[PET-OMat-S (machine-learned potential)] SrGa6 in P4/mmm, Si substituting for Ga (3-fold site), 1 in 24: ΔE_sub = 0.5 eV
[HSE] MoW6Ta in P4/mmm, Nb_Ta, 1 of 4 replaced (remark: doubtful: it includes the strain energy of another functional's geometry): ΔE_sub = 0.1 eV
[r²SCAN] Al4Pt2WTi in Pmm2, In_Al (site 2 of 4), 1 of 16 replaced: ΔE_sub = 1.4 eV
[GGA-PBEsol] YAP (yttrium monoaluminate), B_Al, 1 of 8 replaced: ΔE_sub = 3.5 eV
[r²SCAN] MgCaBa in I4mm, Cu_Mg, 1 of 9 replaced: ΔE_sub = 0.4 eV
[r²SCAN] Co4RhTi in F-43m, Zr_Ti, 1 of 4 replaced (remark: doubtful): ΔE_sub = -0.1 eV
[vdW-DF2] A15 SnMo3 in Pm-3n, Cu_Mo, 1 of 24 replaced: ΔE_sub = 1.0 eV
[HSE] InOsBa2O6 in Fm-3m, La_Ba, 1 of 8 replaced (remark: not the ground state): ΔE_sub = -1.0 eV
[GGA-PBEsol] FeHgC4N4S4 in I-4, Se_S, 1 of 8 replaced: ΔE_sub = 0.4 eV
[vdW-DF2] GaRh2BaAs in I4mm, Bi_As, 1 of 5 replaced (remark: doubtful: it includes the strain energy of another functional's geometry): ΔE_sub = 1.2 eV
[BEEF-vdW] Ge8SSe5Te2 in Pm, Bi substituting for Te (site 2 of 2), 1 in 4: ΔE_sub = 1.5 eV
[r²SCAN] In2Ga2PAs3 in C2, Ge substituting for As (site 1 of 2), 1 in 12: ΔE_sub = 1.5 eV
[r²SCAN] TiNb2SiC4 in P3m1, Ta_Nb (site 2 of 2), 1 of 8 replaced: ΔE_sub = -0.2 eV
[r2SCAN+SOC] Cu3RhZr4 in R-3m, Pt_Rh, 1 of 4 replaced: ΔE_sub = -0.5 eV
[PET-MAD-S 1.6 (machine-learned potential)] Sr2Ag4SbAs3 in C222, Sn substituting for As (8-fold site), 1 in 9: ΔE_sub = -0.1 eV
[GGA-PBEsol] AlIn2ScN4 in Amm2, Zr_Sc, 1 of 4 replaced: ΔE_sub = 0.7 eV
[HSE] Ga2Al3P5 in I-4m2, S substituting for P (site 1 of 3), 1 in 25 (remark: doubtful: it includes the strain energy of another functional's geometry): ΔE_sub = 0.7 eV
[HSE] NiCo2O4 in Imma, Mn substituting for Co (6-fold site), 1 in 8 (remark: doubtful: the run may have ended in a false, metastable or unconverged electronic or spin state): ΔE_sub = -1.3 eV
[r2SCAN+SOC] Cr3Si-type triniobium aluminide, Re_Al, 1 of 8 replaced: ΔE_sub = -0.3 eV
[HSE] InCuSi2O6 in R3, Sb_Si (site 1 of 2), 1 of 8 replaced (remark: doubtful: it includes the strain energy of another functional's geometry): ΔE_sub = 6.3 eV
[HSE] Mo2W2Ta in R-3m, Hf_W, 1 of 14 replaced (remark: doubtful): ΔE_sub = 0.4 eV
[PBEsol+D3(BJ)] GaZn2CuTe4 in I-42m, Bi_Te, 1 of 16 replaced (remark: doubtful: it includes the strain energy of another functional's geometry): ΔE_sub = 1.5 eV
[r²SCAN] magnesium selenate (MgSeO4) in I-4, Nb_Se, 1 of 8 replaced (remark: doubtful): ΔE_sub = -4.3 eV
[DFT-LDA] SnPbSe2 in R-3m, Br_Se (next to 6 Pb), 1 of 16 replaced: ΔE_sub = -0.2 eV